Simulation summary

Crystal, Symmetry, System, Theory, Remark, Substitutional energy [eV]
Cu₂CaBaSi₂, P-3m1, "Bi(Si) center, substitution level 1/8", MACE-MPA-0 (machine-learned potential), -, -0.35
Al₇Cu₂Hf₃, C2/m, "Ag(Cu) center, substitution level 1/6", BEEF-vdW, doubtful: it includes the strain energy of another functional's geometry, 0.81
ScPd2Cu, P4/mmm, "Cd substituting for Pd, 1 in 16", vdW-DF3-opt2, doubtful: it includes the strain energy of another functional's geometry, 2.33
LaRhSn5, P4/mmm, "Sb substituting for Sn (11-fold site), 1 in 20", r²SCAN+rVV10, "doubtful: the cells may differ in a second way, such as a distortion that only some of them made, so their differences needn't come from the stated change", 0.06
ZnHg₂Mg₂S₅, Cm, "Te(S) center (next to 2 Hg, 1 Mg and 1 Zn), substitution level 1/15", HSE06 hybrid DFT, doubtful: it includes the strain energy of another functional's geometry, 0.68
Al₃GaP₂As₂, Cmm2, "Sn(Ga) center, substitution level 1/4", DFT-LDA, doubtful: it includes the strain energy of another functional's geometry, 1.45
ZrNi2Si2, I4/mmm, "Pb substituting for Ni, 1 in 10", HSE06 hybrid DFT, -, 4.43
SbTe, P-3m1, "Pt(Sb) center (site 3 of 3), substitution level 1/18", r²SCAN+D3(BJ), doubtful, 0.53
NaAgCl6, P-1, "Br substituting for Cl (3-fold site), 1 in 24", r²SCAN+D3(BJ), -, 0.18
beta-AuTi₃, Pm-3n, "Pb(Au) center, substitution level 1/8", r2SCAN meta-GGA, -, 0.96
CaSc₂O₄ (calcium scandium oxide), I4₁/amd, "Se(O) center, substitution level 1/16", r2SCAN meta-GGA, -, 3.92
HfSiO₄ (hafnium(IV) silicate), I4₁/amd, "Mn(Hf) center, substitution level 1/6", r2SCAN meta-GGA, -, 9.44
In₄Zn₃La₂Mg, C222, "Cd(In) center (site 2 of 3), substitution level 1/12", DFT (PBEsol), -, 0.21
Ga₃CuAs₂Se₂, P-4m2, "Bi(As) center, substitution level 1/8", AM05, doubtful: it includes the strain energy of another functional's geometry, 1.26
Sn₂Zn₃O₇, Cmc2₁, "Mg(Zn) center (site 2 of 2), substitution level 1/12", PET-MAD-S 1.6+D3(BJ) (machine-learned potential), -, -2.84
FeCo8Ni, Pm, "Al substituting for Fe, 1 in 4", PET-OMat-S (machine-learned potential), -, -0.91
Al₃In₂ScN₆, Cm, "Ge(Al) center (site 2 of 3), substitution level 1/9", DFT (PBEsol), -, 3.25
β-trigermanium tetranitride, -, "Ta(Ge) center, substitution level 1/12", r2SCAN meta-GGA, -, -0.46
MnPd₂Te₄, I4₁/amd, "Sb(Te) center, substitution level 1/16", r2SCAN meta-GGA, doubtful, 0.25
Pd₄LaP₂, P4₂/mnm, "As(P) center, substitution level 1/8", PET-OMAD-S (machine-learned potential), -, 0.36
ThBaK₂S₄, P2/m, "Cl(S) center (next to 2 Ba, 3 K and 1 Th), substitution level 1/16", r²SCAN+D4, -, 0.31
A15 Nb₃Te, -, "Re(Nb) center, substitution level 1/24", DFT (PBEsol), -, 1.30
ZnTe (zinc telluride), P6₄22, "As(Zn) center, substitution level 1/12", SevenNet-0 (machine-learned potential), -, 0.77
Y2C3N6, C2/m, "Ag substituting for Y, 1 in 6", AM05, doubtful: it includes the strain energy of another functional's geometry, 9.28